DFT results

interstitial B in the Pt(111) subsurface, 2.1 B atoms/nm², most stable site 2.15 to 4.3 Å deep; RPBE on rescaled rev-vdW-DF2 geometries (remark: the same calculation in rev-vdW-DF2 missed its lab check on pure metals); absorption energy (B taken from gaseous BH3 minus 3/2 H2, negative if exothermic): -1.30 eV; energy relative to B on the surface: 0.06 eV
isolated system of one neutral rubidium atom and one neutral zirconium atom, lowest electronic state found, relative to the separate atoms; scalar-relativistic r²SCAN (remark: not checked against measurements; r2SCAN's free Zr atom has a configuration that isn't the lowest in CCSD(T)); interaction energy (1.1 Å apart): 136.6 eV; interaction energy (1.2 Å apart): 92.89 eV; interaction energy (1.3 Å apart): 63.48 eV; interaction energy (1.4 Å apart): 43.67 eV; interaction energy (1.5 Å apart): 30.28 eV; interaction energy (1.6 Å apart): 20.84 eV
tetragonal intermetallic LiRuSn4 in I4/mcm, no. 140, r2SCAN structure; DFT-PBEsol; mean Fermi velocity: 5.58 ×10⁵ m/s
Rh(cyclo[C(CHCH3)CHCHCHCH]) adsorbed on Rh(211); RPBE//rev-vdW-DF2 (remark: the same calculation in rev-vdW-DF2 missed its lab check); formation energy (against Rh(s), CH4(g) and H2(g)): 7.37 eV
Si(100)-(2×1):H with one H on each dimer atom, etch step Cl2(g) → Cl (on a further Si and a further Si) + Cl (on a further Si), with the surface's Si-Si parted (the first reaction of Cl2 near the Si-Si back bond of (*Si)SiCl3; once the site has reacted with 2 HCl), 1.18 nm² cell; HSE06-D3(BJ)//r²SCAN+rVV10 (remark: r2SCAN+rVV10 missed its lab check on barriers; a lower path may exist; another bond may react more easily); activation barrier (from the adsorbed state): 0.60 eV; transition-state energy (relative to the separated reactants): 0.32 eV; reverse barrier: 0.98 eV; overall barrier (largest rise from any state to a later one): 0.60 eV
Sn-doped tetragonal HfO2 (P42/nmc) with 12.5% of the cation sites substituted, stress-free, one quasi-random Hf28Sn4O64 cell; DFT-PBEsol (remark: not checked against measurements; the tetragonal cell is distorted, and is tetragonal only on average); mean optical permittivity: 5.11
a-SiO2 slab with a surface OH concentration of 4.1 per nm², reaction O-H* + InMe3 → O-InMe2* + CH4 (first ligand exchange), 1.45 nm² cell; r²SCAN+rVV10 (remark: one patch of a glass that a learned potential made); highest occupied level of the slab (after the step, with any gaseous product gone, relative to vacuum): -6.94 eV; lowest unoccupied level of the slab (after the step, with any gaseous product gone, relative to vacuum): -1.70 eV; change in the cell's outward dipole (after the step, with any gaseous product gone, from the surface before the step): 0.22 e Å
elementary step Mo(NH3)Cl3* → Mo(HCl)(NH2)Cl2* on β-Mo2N(001) with Mo/N termination; harmonic transition-state theory on RPBE//rev-vdW-DF2 (remark: the surface itself rearranges; the barrier may be far too high, as the path may not begin at the reactant's lowest pose; only an estimate, as no saddle converged); log10 of the forward rate constant in s⁻¹ (200 °C): -1.8; log10 of the forward rate constant in s⁻¹ (300 °C): 0.9; log10 of the forward rate constant in s⁻¹ (400 °C): 2.8; log10 of the backward rate constant in s⁻¹ (300 °C): 10.7
amorphous InGaZnO4 with 6.9 OH per nm², reaction O-Si(OEt)3* + H2O → O-Si(OH)(OEt)2* + EtOH (co-reactant's ligand exchange; following O-H* + Si(OEt)4 → O-Si(OEt)3* + EtOH; the grafted Si is bonded to one O of the surface), 1.16 nm² cell; HSE06-D3(BJ)//r²SCAN+rVV10 (remark: r2SCAN+rVV10 missed its lab check on barriers; one patch of a glass that a learned potential made; the barrier may be largely the molecule's release from another site); activation barrier (from the adsorbed state): 1.35 eV; transition-state energy (relative to the separated reactants): 0.47 eV; reverse barrier (from the adsorbed products): 0.98 eV
amorphous In-Zn oxide (In:Zn = 1:3), O atom (bonded to 1 In and 3 Zn; 3.60 Å from the defect) at an O vacancy holding one H (charge -1; as H on metal; the missing O was bonded to 1 In and 3 Zn; nearest metals Zn at 1.5 Å, Zn at 2.0 Å, Zn at 2.1 Å, In at 2.1 Å and In at 3.5 Å); LAK on r²SCAN geometries (remark: such values missed their lab check; a learned potential made the glass; it may ionize in a larger cell; metals trap two of the electrons, and in HSE06 such forms are almost never as stable as charge +1); quadrupole coupling C_Q of ¹⁷O: 2.12 MHz
one V atom on suspended single-layer 1H-TaS2 containing one Ta vacancy; rev-vdW-DF2 (remark: not checked against measurements; the atom falls into the opening, which then holds it; a hop in from further out wasn't calculated; leaving the opening costs more); barrier to pass through the sheet from where it lands: 0.00 eV
O vacancy near the interface of amorphous HfO2 on monolayer MoS2, 6.1 Å into the amorphous HfO2 from interface 1, at a site bonded to 3 Hf; r²SCAN+rVV10 (remark: one site in one model; shallow levels aren't counted; includes a wider rearrangement of the stack; a lower structure may be missing); stable charge across the gap of monolayer MoS2: 2 e
dissociation of an isolated AsCl3 molecule into AsCl2 and Cl⁻ upon capture of a free electron; ωB97M-V//ωB97X-D3(BJ) (remark: not checked against measurements); thermochemical threshold energy at 0 K: -0.44 eV
dissociation of adsorbed Ta(CH3)4Cl into adsorbed Ta(CH3)3Cl and CH3 on the Al-terminated Al3Ta(110) surface; rev-vdW-DF2 (remark: the barrier may be too low, as DFT didn't follow the whole path); Ta-C distance in the transition state (breaking bond): 3.08 Å; magnitude of the transition state's imaginary frequency (rigid slab): 74 cm-1; net Bader charge on the adsorbate in the transition state: -1.98 e; zero-point correction to the forward barrier: -0.02 eV
amorphous In-Zn oxide (In:Zn = 1:1), In atom (bonded to 6 O at 2.05 to 2.26 Å), defect-free, quenched sample 4; r²SCAN with semicore states (remark: such values missed their lab check, which had only other elements; a learned potential made the glass); quadrupole coupling C_Q of ¹¹⁵In: -202 MHz
amorphous In-Ga-Zn oxide (In:Ga:Zn = 1:3:6), Zn atom (neighbours O at 1.93, 1.98 and 2.03 Å; H at 1.73 Å; nearest metal Zn at 3.04 Å; 1.73 Å from the defect) at an O vacancy holding one H (charge 0; as H on metal; the missing O was bonded to 1 Ga and 3 Zn; nearest metals Ga at 1.8 Å, Zn at 1.9 Å, Zn at 2.4 Å, Zn at 2.7 Å and Ga at 2.9 Å); DFT (r2SCAN) (remark: not checked against measurements; a learned potential made the glass; it may ionize in a larger cell; the isotropic part lacks core polarization; this form is never the stable one in HSE06); isotropic ⁶⁷Zn hyperfine coupling: 86.7 MHz; principal ⁶⁷Zn hyperfine value (smallest in size): 82.3 MHz; principal ⁶⁷Zn hyperfine value (middle in size): 83.7 MHz; principal ⁶⁷Zn hyperfine value (largest in size): 94.1 MHz
reaction Ti(cyclo[CCHCHCHCH])(Cp)* → Ti(Cp)* + cyclo[CCHCHCHCH]* on Si-terminated C49-TiSi2(021) (axes a < c < b); harmonic transition-state theory on optB88-vdW//rev-vdW-DF2 (remark: the same calculation in rev-vdW-DF2 missed its lab check on barriers; the surface itself rearranges); log10 of the forward rate constant in s⁻¹ (200 °C): 2.2; log10 of the forward rate constant in s⁻¹ (300 °C): 4.2; log10 of the forward rate constant in s⁻¹ (400 °C): 5.5; log10 of the backward rate constant in s⁻¹ (300 °C, per site at unit coverages): 6.2
wurtzite zinc(II) oxide in P63mc, no. 186, V_{Zn}-H_{i}, charge +1, spin 1, about Cs symmetry, nucleus: O with 3 Zn at 2.01 to 2.02 Å, with the most spin, mean of 2 alike; hybrid DFT (HSE06); principal ¹⁷O hyperfine value (smallest in size): 35.6 MHz; principal ¹⁷O hyperfine value (middle in size): 35.9 MHz; principal ¹⁷O hyperfine value (largest in size): -149 MHz; core-polarization part of the isotropic ¹⁷O hyperfine coupling: 53.3 MHz
PH2 adsorbed on Si-terminated MnP-type RhSi(011) (axes b < a < c); RPBE//rev-vdW-DF2 (remark: the same calculation in rev-vdW-DF2 missed its lab check); formation energy (against PH3(g) and H2(g)): -0.58 eV
gaseous Ir(NO), name: nitrosyliridium; ωB97M-V//ωB97X-D3(BJ); ground-state spin multiplicity: 1
clean copper (111) surface, reaction BuSH → SBu* + H* (by S-H scission; BuSH = butanethiol), 0.88 nm² cell; r²SCAN+rVV10; S-H distance at the transition state (a bond that the reaction breaks): 1.67 Å; lower bound on the transition state's imaginary frequency: 911 cm-1; zero-point correction to the transition-state energy (relative to the separated reactants): -0.14 eV
4H-carborundum, Ni_{i} defect, 4H polytype, neutral; DFT-PBEsol (remark: from a small supercell, whose images affect the defect strongly); on-site force constant of Ni (softest direction): 13.5 eV/Å²; on-site force constant of Ni (intermediate direction): 13.6 eV/Å²; on-site force constant of Ni (stiffest direction): 13.6 eV/Å²
the aqueous conversion of [Sn(OH)4(H2O)2] (distorted octahedral, singlet) to [Sn(OH)4] (tetrahedral, singlet), balanced by liquid water; ωB97M-V/SMD//B3LYP-D4 with no outer waters (remark: not checked against measurements); standard Gibbs energy change at 25 °C: 16.1 kJ/mol
dissociative electron attachment to gas-phase CoO(OH)2 forming OH⁻ and CoO(OH); CCSD(T)//ωB97X-D3(BJ) (remark: not checked against measurements; some of this molecule's thresholds have a large triples correction); thermochemical threshold energy at 0 K: 0.64 eV
Mo on S's site in free-standing monolayer MoS2 (2H) under 4% biaxial tension; rev-vdW-DF2 (remark: not checked against measurements); formation energy when neutral (from bcc Mo and α-S): 5.07 eV; formation energy when neutral (Mo-rich): 3.80 eV; formation energy when neutral (S-rich): 7.61 eV
La/F co-substituted rutile TiO2 (1 Ti-site La and 1 O-site F per 16 f.u.), lowest arrangement found, stress-free, space group Cm, the ideal rutile cell's axes a ≤ b, single domain at 0 K and fixed strain; DFT-PBEsol (remark: the same calculation in r2SCAN+rVV10 missed its lab check; the rutile cell is partly reconstructed; the rutile cell can't hold a distortion that may lower it; a very soft mode makes the permittivity uncertain along one axis; the cell is polar, so this may be a frozen ferroelectric's response; undoped rutile TiO2 comes out much too soft); mean static permittivity: 251; static permittivity along a: 251; static permittivity along b: 254; static permittivity along c: 248
the reaction N2* → 2 N* on Mo(110) precovered with 10.7 O per nm², 1.12 nm² cell; harmonic transition-state theory on optB88-vdW//rev-vdW-DF2 (remark: the same calculation in rev-vdW-DF2 missed its lab check on clean surfaces' barriers; the layer has a lower arrangement that the search missed; the barrier may be far too high, as the path may not begin at the reactant's lowest pose; the layer rearranges into a higher form than its reference, and a lower one may exist); log10 of the forward rate constant in s⁻¹ (200 °C): -1.8; log10 of the forward rate constant in s⁻¹ (300 °C): 0.6; log10 of the forward rate constant in s⁻¹ (400 °C): 2.2; log10 of the reaction probability per collision from the gas (300 °C, if the layer doesn't block it): -9.1
Bi-doped m-ZrO2 (P21/c), 18.8 cat% Bi, with 4.69% compensating O vacancies, stress-free, one quasi-random Zr26Bi6O61 cell; DFT (LDA) (remark: not checked against measurements); shortest edge of the pseudocubic cell: 5.168 Å; middle edge of the pseudocubic cell: 5.245 Å; longest edge of the pseudocubic cell: 5.304 Å
pristine GaAs(001) c(4×4)β, reaction Zn(CH3)2(g) → ZnCH3* + CH3* (dissociative adsorption) at the two atoms of one dimer (bare As and bare As), the dimer is the middle one of its block, 1.28 nm² cell; HSE06-D3(BJ)//r²SCAN+rVV10 (remark: r2SCAN+rVV10 missed its lab check on barriers; other bonds change too); activation barrier (from the adsorbed state): 1.27 eV; transition-state energy (relative to the separated reactants): 0.67 eV; reverse barrier: 2.04 eV; overall barrier (largest rise from any state to a later one): 1.27 eV
tetragonal tungsten silicide (WSi2) in I4/mmm, no. 139, C11b structure, in shear on (010) along [100], other stresses relaxed; DFT (r2SCAN) (remark: not checked against measurements; in r2SCAN an instability sets in before the peak); engineering shear strain at the peak stress: 28 %
GSF configuration at 50% of the 1/6[11-2] slip vector on (111) in a chemically disordered fcc Au0.917In0.083 alloy, without segregation; DFT (r2SCAN) (remark: rough); expansion normal to the fault: 0.09 Å
amorphous Ga2O3, Ga atom (neighbours O at 1.83, 1.86 and 1.87 Å; H at 1.55 Å; nearest metal Ga at 3.04 Å; 1.55 Å from the defect) at an O vacancy holding one H (charge -1; as H on metal; the missing O was bonded to 3 Ga; nearest metals Ga at 1.3 Å, Ga at 1.6 Å, Ga at 2.6 Å, Ga at 3.5 Å and Ga at 3.5 Å); HSE06 on r²SCAN geometries (remark: such values missed their lab check; a learned potential made the glass; metals trap two of the electrons, and in HSE06 such forms are almost never as stable as charge +1); quadrupole coupling C_Q of ⁷¹Ga: 15.4 MHz; field-gradient asymmetry η: 0.86